Simulation summary

Sr2MnWO6 (P21/c, no. 14), neutral Sr-site vacancy, 40 atoms per supercell by GAM (remark: not the ground state) => total spin magnetic moment of the cell 18 μ_B, maximum local spin moment 4.336 μ_B
CuGa2AsSe2 (Cmc21), (010) surface, 10.3 Å film by SG4 => electron affinity 3.96 eV
Sr$_{2}$AlGeAs (P2$_{1}$/m, No. 11) by PET-OMAD-S (machine-learned potential) => heat of formation -0.69 eV per atom
NaO (disodium peroxide) (P$\bar{6}$m2, No. 187) by MACE-MPA-0+D3(BJ) (machine-learned potential) => elastic stiffness c44 16.31 GPa, Poisson's ratio (Voigt–Reuss–Hill average) 0.304, longitudinal wave speed c$_{L}$ in a polycrystal 5.839 km/s, S-wave velocity of the polycrystalline material 3.096 km/s, Θ$_{D}$ (elastic) 435.5 K